DFT-r2SCAN run on titanium cobalt silicide TiCoSi₄ (space group #166), Al_Si center (6-fold site), substitution level 1/16 finished: energy of substitution = 0.0 eV
GAM run on barium tantalum oxide BaTa₄O₆ (space group #123), Sr_Ba center, substitution level 1/4 (remark: doubtful: it includes the strain energy of another functional's geometry) finished: energy of substitution = 0.2 eV
DFT-HSE06 run on barium indium silicide Ba₅InSi₂ (space group #69), Cd_In center, substitution level 1/4 finished: energy of substitution = 0.5 eV
PET-MAD-S 1.6 (machine-learned potential) run on tungsten ruthenium boride WRuB₄ (space group #187), Hf_W center, substitution level 1/4 finished: energy of substitution = 0.7 eV
DFT-r2SCAN run on Ta₂Nb₄CN₅ (space group #187), O_N center (site 1 of 3), substitution level 1/20 finished: energy of substitution = -1.7 eV
DFT-PBEsol run on cesium yttrium zinc selenide CsYZnSe₃ (space group #63), Bi_Se center (4-fold site), substitution level 1/18 (remark: doubtful) finished: energy of substitution = 3.1 eV
DFT-PBEsol run on intermetallic Sr₂CaAl₉ (space group #166), Ba_Sr center, substitution level 1/8 finished: energy of substitution = 0.2 eV
DFT-PBEsol run on β-niobium subcarbide, Bi_Nb center, substitution level 1/18 finished: energy of substitution = 4.4 eV
DFT (LDA) run on Pb6Se5Te (space group P-3m1), Na substituting for Pb (site 1 of 3), 1 in 18 (remark: doubtful: it includes the strain energy of another functional's geometry) finished: energy of substitution = -0.6 eV
vdW-DF-C09 run on ZrTe₅ (zirconium pentatelluride) (space group #63), Sn_Zr center, substitution level 1/6 (remark: doubtful: it includes the strain energy of another functional's geometry) finished: energy of substitution = 3.9 eV
N12 run on orthorhombic CuGeO3 (space group Pmma), Co substituting for Ge, 1 in 6 (remark: not the ground state; doubtful: it includes the strain energy of another functional's geometry) finished: energy of substitution = 3.3 eV
DFT-HSE06 run on intermetallic Mg₁₃Ag₂ (space group #2), Pb_Ag center, substitution level 1/6 finished: energy of substitution = 0.4 eV
DFT-PBEsol run on Mg2Pd3Cu3 (space group Pmmm), Li substituting for Cu (next to 4 Cu, 4 Mg and 4 Pd), 1 in 12 finished: energy of substitution = -0.2 eV
DFT-r2SCAN run on intermetallic Pd₅Al₃ (space group #55), Au_Pd center (next to 5 Al and 7 Pd), substitution level 1/20 finished: energy of substitution = 0.8 eV
DFT-r2SCAN run on NbAs2 (space group C2/m), Bi substituting for As (8-fold site), 1 in 24 finished: energy of substitution = 1.6 eV
DFT-PBEsol run on AuIn2 (space group Fm-3m), Rh substituting for In, 1 in 16 (remark: doubtful) finished: energy of substitution = 1.3 eV